crystal & space group & lab value & method & remark & B0 [GPa] \\
\hline
TiWCu & I4mm & - & SevenNet-l3i5 (machine-learned potential) & doubtful: it relaxed to a cell whose proportions differ from the given one's by over 8% & 122 \\
Mg2La2Ag3AuGa2 & C2 & - & SevenNet-0 (machine-learned potential) & - & 57 \\
Zr2HfO6 & P-31m & - & GGA-PBEsol & - & 205 \\
ordered Mg0.5Zn0.5Pt3 & Fm-3m & - & SG4 & - & 234 \\
alpha-Cr & - & bulk modulus 160 GPa (bcc) & PET-OMAD-S (machine-learned potential) & - & 247 \\
Mn3Si & Pm-3m & - & SevenNet-0 (machine-learned potential) & - & 128 \\
V8Pt & I4/mmm & - & GGA-PBEsol & - & 216 \\
In2Mg2NaBa & P-3m1 & - & PET-OMat-S (machine-learned potential) & - & 25 \\
In5Ga2P3Sb4 & R3m & - & GGA-PBEsol & - & 51 \\
Ti6Nb4CoPd & I4/mmm & - & GGA-PBEsol & - & 157 \\
AgTeF6 & Fm-3m & - & HSE06 & - & 27 \\
SnSc2Mg & P4/mmm & - & PET-OMAD-S (machine-learned potential) & - & 61 \\
La4SeS3F4 & Fmm2 & - & GGA-PBEsol & - & 93 \\
InIr2Hf & P4/mmm & - & PET-OMat-S (machine-learned potential) & - & 197 \\
CuLi3Cl4 & R3m & - & PET-OMat-S (machine-learned potential) & - & 30 \\
ordered Cs0.5Rb0.5Te0.5Se0.5 & P3m1 & - & GGA-PBEsol & - & 13 \\
PtTiSi & P63mc & - & LDA & - & 185 \\
InAuS2 & R-3m & - & r²SCAN & - & 69 \\
BaSnWO6 & P312 & - & GGA-PBEsol & - & 87 \\
GaTi2O & R3m & - & MACE-MPA-0 (machine-learned potential) & - & 149 \\
ReCrB2 & Amm2 & - & HSE06 & - & 362 \\
CdCs2H4 & I4/mmm & - & WC & - & 18 \\
Hg2BeMgS4 & I-42m & - & HISS & - & 72 \\
Cd2ZnAl3La6 & Cmmm & - & GGA-PBEsol & - & 51 \\